Calculated properties

| compound | space group | case | functional | result |
|---|---|---|---|---|
| ZrNF | P21/c | - | r²SCAN+D4 | mean atomic volume 12.6 A^3/atom |
| lutetium oxyiodide(001) surface | P4/nmm | - | r²SCAN+D4 | surface formation energy 0.10 J m-2 |
| Zr5Al2C6 | P-3m1 | - | DFT-PBE | mean atomic volume 13.2 A^3/atom |
| Li4SnS4 | I222 | - | r²SCAN+rVV10 | decomposition energy ΔEd (compound minus competing phases) 68 meV per atom |
| Li2ThBi2 | P-3m1 | - | r²SCAN with spin-orbit coupling | r²SCAN spin-splitting energy ΔE at the VBM 0.000 meV; r2SCAN Rashba coefficient αR at the valence band maximum 0.00 eV Å; conduction-band-edge spin splitting calculated with r²SCAN 0.000 meV; αR (CBM, r2SCAN) 0.00 eV Å; valley splitting energy at the top of the valence band with the r2SCAN meta-GGA 0.000 meV |
| H in W with 20 ppm Zr at 265 °C | - | - | DFT-PBE | migration barrier 0.159 eV; trap binding energy (EB) 0.268 eV |
| NiSi2 on Si, type A, Co first, doped to 3 × 10²⁰ cm⁻³ | - | - | Our DFT code (r²SCAN) | depth of the Fermi energy within the bands of the slab itself 0.00 eV; log10 of the n-type contact resistance-area product -9.21 Ω cm²; common logarithm of the p-contact specific contact resistance -8.48 Ω cm² |
| Br\|Si3Ge1\|Br with 6×10¹² electrons per cm² | - | - | Our DFT code (LDA, rigid bands) | bandgap Stark shift -133 meV |
| sodium thioantimonate | R3c | - | DFT-r2SCAN | E_f -0.94 eV/atom |
| Si: silicon with 1 As and 1 B added, and 1 Si removed, in charge state −1, structure e645d1 | - | - | DFT-r2SCAN | relative energy (starting structure = 0) -1.03 eV |
| Nb1 Sn2 | Fddd | - | r²SCAN+rVV10 | total magnetic moment per atom 0.00 μB/atom |
| Lu1 Na1 O2 | C2/c | - | DFT-HSE06 | computed E_gap 5.62 eV |
| Mn1 Na2 O6 Te1 | R3 | - | r²SCAN+U | computed E_gap 2.67 eV |
| WS2 doped to 10^18.35 cm⁻³ with tantalum and grown at 700 °C with the anion chemical potential a fraction 0.1 of the way from the anion-poor to the anion-rich limit | - | - | VASP (PBEsol) | log10 p (cm^-3) 17.82; acceptor level EA 0.110 eV; solid solubility as log10(atoms/cm³) 20.75; μ − μ_sat -1.07 eV |
| Co1 O3 Rh1 | R-3 | - | DFT-r2SCAN | crystallographic density Dx 7.34 g/cm3; decomposition energy ΔEd (compound minus competing phases) 42 meV per atom; atomization energy per atom 4.82 eV/atom |
| Ac1 Be1 Ge1 | I41md | - | DFT-r2SCAN | E_f -0.54 eV/atom |
| Pt on Re(0001) at −1% strain and 170 °C | - | - | VASP (RPBE) | center of the d band -2.62 eV; minimum site-exchange energy with the second layer 0.09 eV; CO adsorption energy E_ads -0.931 eV; M–CO stretching frequency of atop CO 436 cm-1; atop CO C-O stretch 2065 cm-1 |
| lead metaantimonate | P-31m | - | r²SCAN+rVV10 | electron band mass 0.44 m₀ |
| Ce1 P1 Pd1(0001) surface | P63/mmc | - | r²SCAN+rVV10 | vacuum work function 2.62 eV |
| SiC: 4H-SiC with 2 N and 1 O added, and 1 C and 1 Si removed, in charge state −1, structure 1890c1 | - | - | Our DFT code (PBEsol) | relative energy (starting structure = 0) 0.42 eV |
| (Li, Cl) co-doped ZnSe–48% ZnS (10^17.55 cm⁻³ Li, 10^16 cm⁻³ Cl) grown at 720 °C and anion share 1 | - | - | VASP (PBEsol) | log10 p (cm^-3) 17.31; solid solubility as log10(atoms/cm³) 20.05; μ − μ_sat -0.173 eV |
| Cs2 Ge2 Pt3 Si2 | I222 | - | r²SCAN+rVV10 | crystallographic density Dx 7.42 g/cm3; decomposition energy ΔEd (compound minus competing phases) 137 meV per atom; atomization energy per atom 4.60 eV/atom; electronic DOS g(EF) 0.14 per eV per atom |
| Ga1 Ge1 La1 Ni1(131) surface | Cmcm | - | PET-MAD | transition-state energy for H2 dissociation (MLIP energies and geometries) -0.51 eV; MLIP molecular adsorption energy of H2 (MLIP-relaxed structures) -0.58 eV; dissociative adsorption energy of H2 with fragments on neighboring sites, relaxed and evaluated with a machine-learned potential -1.12 eV |
| Ac2 Ba2 La2 Rh11 | P-3m1 | - | DFT-PBE | total magnetic moment per atom 0.00 μB/atom |
| CsAu(IO3)4 | I-4 | - | DFT-r2SCAN | total magnetic moment per atom 0.00 μB/atom |
| Ba3Si4H2 | R-3m | (11-23) surface | r²SCAN+rVV10 | surface formation energy 0.50 J m-2 |
| Al1 Cu2 Sc1 | Fm-3m | - | DFT-PBE | crystallographic density Dx 5.52 g/cm3; decomposition energy ΔEd (compound minus competing phases) -39 meV per atom; atomization energy per atom 4.07 eV/atom; electronic DOS g(EF) 0.40 per eV per atom |
| Al3 B1 N3 P1 | P3m1 | - | DFT-HSE06 | computed E_gap 1.79 eV |
| Ac1 Rh1 Sb1(11-22) surface | P-6m2 | - | DFT-r2SCAN | surface formation energy 0.89 J m-2 |
| orthorhombic ditungsten carbide | - | - | DFT-r2SCAN | mean atomic volume 12.4 A^3/atom |
| Cl6 Li2 Pd1 | C2/m | - | vdW-DF-cx | E_f -1.21 eV/atom |
| Nd2MgTiO6 | P21/c | - | DFT-r2SCAN | crystallographic density Dx 6.36 g/cm3; decomposition energy ΔEd (compound minus competing phases) -26 meV per atom |